Crystal  System  Method  Remark  Result
InAlP₂:C (space group P-4m2) with C substituting 1.56% of P, [C_P] = 3.4×10²⁰ cm⁻³  long-range-ordered alloy, regularly spaced neutral dopants, constrained to the pristine r2SCAN cell, no SO coupling  r2SCAN  the same calculation in HSE06 missed its lab check  m_opt (pristine host, rigid-band model, equal hole density) 0.589 m_0; unscreened plasma energy of the undoped host in the rigid-band approximation at the same hole concentration 0.893 eV
La-doped cubic SrTiO₃ (Pm-3m) with 6.25% of the Sr sites substituted (1.0×10²¹ cm⁻³)  periodic charge-neutral doping, pristine r2SCAN lattice constants, SOC not included  LAK on r2SCAN geometries  the same calculation in HSE06 missed its lab check; forms that distort the whole host were lower  optical effective mass for the same electron doping modeled by a rigid Fermi-level shift in the undoped host 0.769 m_0; bare plasma energy for the same number of electrons in the rigid bands of the undoped host 1.37 eV
α-Ga2O3 (R-3c) with Si on 3.12% of the Ga sites (1.3×10²¹ cm⁻³)  periodic array of neutral dopants, at the undoped r2SCAN lattice, no spin-orbit coupling  LAK on r2SCAN geometries  the same calculation in HSE06 missed its lab check  optical effective mass for the same electron doping modeled by a rigid Fermi-level shift in the undoped host 0.438 m_0; bare plasma energy for the same number of electrons in the rigid bands of the undoped host 2.02 eV
Si-doped BAs (F-43m, 3.12% of B sites substituted, 1.1×10²¹ cm⁻³)  periodic charge-neutral doping, pristine r2SCAN lattice constants, SOC not included  TASK on r2SCAN geometries  the same calculation in HSE06 missed its lab check  optical effective mass for the same electron doping modeled by a rigid Fermi-level shift in the undoped host 0.347 m_0; bare plasma energy for the same number of electrons in the rigid bands of the undoped host 2.13 eV
2H-WSe2 (P63/mmc) with Cl on 2.08% of the Se sites (6.7×10²⁰ cm⁻³)  bulk layered crystal, periodic array of neutral dopants, at the undoped r2SCAN+rVV10 lattice, no spin-orbit coupling  LAK on r2SCAN+rVV10 geometries  the same calculation in HSE06 missed its lab check; the sampled k-points may miss some valleys  m*_opt (undoped host + jellium, same electron concentration) 0.567 m_0; unscreened Drude plasma energy with the dopants replaced by jellium at the same free-electron density 1.28 eV
heavily silicon-doped GaAlAs₂ (P-4m2) with 12.5% gallium-site substitution (1.4×10²¹ cm⁻³)  long-range-ordered alloy, regularly spaced neutral dopants, constrained to the pristine r2SCAN cell, no SO coupling  TASK on r2SCAN geometries  the same calculation in HSE06 missed its lab check  optical effective mass for the same electron doping modeled by a rigid Fermi-level shift in the undoped host 0.382 m_0; bare plasma energy for the same number of electrons in the rigid bands of the undoped host 2.22 eV
Sb-doped 2H-MoS₂ (P63/mmc) with 2.08% of S sites substituted (7.7×10²⁰ cm⁻³)  non-SOC calculation, bulk layered phase, ordered array of charge-neutral dopants, undoped lattice constants from r2SCAN+rVV10  TASK on r2SCAN+rVV10 geometries  the same calculation in HSE06 missed its lab check  optical effective mass m*_opt of the dopant-free host with as many holes and a uniform neutralizing background 0.824 m_0; unscreened plasma energy E_p of the host crystal with the same hole density compensated by jellium instead of dopant ions 1.13 eV